Within HSE, tetragonal ordered Cd0.25Zn0.75O (space group P-4m2, tetragonal) (+1% [001] uniaxial strain) is found to have a lowest optical-branch frequency at the BZ center (negative for an imaginary mode) of 71.67 cm^-1. Within r²SCAN+SOC, tetragonal MgV2Rh3 (space group P4/mmm, tetragonal) is found to have a computed band-gap energy of 0.00 eV. Within HSE, Ba2SrMg2As4 (space group C2/m) is found to have a mean atomic volume of 28.4 Å³/atom. Within LDA, rhombohedral TiVMo2O6 (space group R3, rhombohedral) (remark: doubtful) is found to have an electronic density of states near the Fermi level (within about 0.2 eV) of 0.614 states/eV per atom, a near-EF spin polarization of -31.96 % and a max. atomic spin moment ms of 1.019 μ_B. Within GGA-PBEsol, RbSbTe2 (space group R-3m) is found to have a bulk modulus of 28 GPa. Within r²SCAN, orthorhombic BeHg3Te2S2 (space group Cmm2, orthorhombic) (remark: doubtful: the cell and its end members may not have kept one structure) is found to have a mixing energy relative to BeHg3Te4 and BeHg3S4 in the P-43m structure of 29.81 meV/atom. tetragonal beryllium selenide (space group P42/mnm, tetragonal) (-2% [001] uniaxial strain) was studied in SCAN, where its E_strain equals 3.453 meV/atom and its axial stress under uniaxial loading (tensile positive) equals -3.095 GPa. Within AM05, monoclinic SnGe2Te6 (space group C2/c, monoclinic) is found to have a reciprocal of the direction-averaged inverse hole effective mass of 0.256 m₀. chalcopyrite copper thiogallate was studied in HSE, where its computed band-gap energy equals 2.15 eV. As measured, it has a band gap of 2.43 eV. rhombohedral ordered Ba0.5Sr0.5I0.5Cl1.5 (space group R3m, rhombohedral) was studied in r²SCAN, where its lowest optical-branch frequency at the BZ center (negative for an imaginary mode) equals 44.05 cm^-1, its orientationally averaged electronic relative permittivity εr,∞ equals 2.911, its static refractive index n(0) averaged over directions equals 1.706 and its ne − no equals -0.010. Within MACE-MPA-0 (machine-learned potential), monoclinic Ca2Fe3CoSi2P2 (space group C2, monoclinic) is found to have a formation energy of -0.70 eV per atom. Within optB88-vdW, hexagonal SrPdAg4 (space group P-6m2, hexagonal) (remark: doubtful: it includes the strain energy of another functional's geometry) is found to have a formation energy of -0.32 eV per atom. orthorhombic Zr2VN (space group Immm, orthorhombic) was studied in PET-MAD-S 1.6 (machine-learned potential), where its bulk modulus equals 128 GPa. Within HSE03+SOC, monoclinic ordered Sc2Se1.5S0.5Te (space group C2, monoclinic) (under biaxial strain of +2% in the (010) plane, other dimensions fixed) is found to have a computed band-gap energy of 1.36 eV. Within GGA-PBEsol, trigonal ordered Ba0.5Ca0.5LiP (space group P-3m1, trigonal) is found to have a mean atomic volume of 21.4 Å³/atom. Within rMS-RPBEl, monoclinic ordered BeSnP0.5As1.5 (space group C2, monoclinic) (under biaxial strain of +3% in the (001) plane, other dimensions fixed) is found to have an E_strain of 18.05 meV/atom and an avg. in-plane stress (+ = tension) of 4.221 GPa. monoclinic ruthenium monosilicide (space group P21/c, monoclinic) (cell parameters taken from CoSi) was studied in GGA-PBEsol, where its electronic density of states near the Fermi level (within about 0.2 eV) equals 0.410 states/eV per atom. orthorhombic SrNiPtZn2 (space group Cmcm, orthorhombic) was studied in vdW-DF3-opt1 (remark: doubtful), where its electronic density of states near the Fermi level (within about 0.2 eV) equals 0.347 states/eV per atom. trigonal CaRuNiO6 (space group P312, trigonal) (cell parameters taken from BaRuNiO6) was studied in HSE, where its total magnetic moment per atom equals 0.22 Bohr magnetons per atom. Y2ScInN4 (space group Pmm2) (-1.2% uniaxial strain along [001]) was studied in GGA-PBEsol, where its mean atomic volume equals 13.0 Å³/atom. triclinic AgGaP2Se5S (space group P1, triclinic) was studied in HSE06+D3(BJ), where its formation energy equals -0.31 eV per atom. Ti3Ir (space group Fm-3m) was studied in LDA, where its formation energy equals -0.56 eV per atom. trigonal Mg3Cu2 (space group P-3m1, trigonal) was studied in HSE (remark: doubtful: it includes the strain energy of another functional's geometry), where its formation energy equals -0.03 eV per atom. Within optB88-vdW, orthorhombic MgIn2Sc3Cu6 (space group Immm, orthorhombic) is found to have an electronic density of states near the Fermi level (within about 0.4 eV) of 0.488 states/eV per atom. hexagonal titanium monosulphide (space group P-6m2, hexagonal) (+2.25% [1-100]/[0001] shear strain) was studied in MACE-MPA-0 (machine-learned potential) (remark: without LO-TO splitting), where its highest phonon wavenumber at q = 0 (without LO–TO splitting) equals 305 cm^-1. Within GGA-PBEsol, Sn2Si3C4Ge (space group R3m) is found to have a lowest optical-branch frequency at the BZ center (negative for an imaginary mode) of 63.95 cm^-1. rhombohedral LiIrBi2O6 (space group R3, rhombohedral) (under biaxial strain of -3.6% in the (11-20) plane, other dimensions fixed) was studied in r²SCAN, where its lowest optical-branch frequency at the BZ center (negative for an imaginary mode) equals 97.45 cm^-1. monoclinic Zn7Se4S2Te (space group Cm, monoclinic) was studied in PET-OMAD-S (machine-learned potential), where its mean atomic volume equals 22.1 Å³/atom. tetragonal B2NP (space group P-4m2, tetragonal) ((110) plane strained biaxially by -3%) was studied in HSE, where its computed direct band gap equals 1.944 eV. orthorhombic B4PAsSb2 (space group Pmm2, orthorhombic) was studied in rSCAN, where its mean atomic volume equals 15.3 Å³/atom. tetragonal AgCuAl2Se4 (space group I-4, tetragonal) was studied in vdW-DF2, where its lowest optical-branch frequency at the BZ center (negative for an imaginary mode) equals 39.78 cm^-1. Within r²SCAN+SOC, trigonal In6NP2As3 (space group P3m1, trigonal) is found to have a computed band-gap energy of 0.00 eV.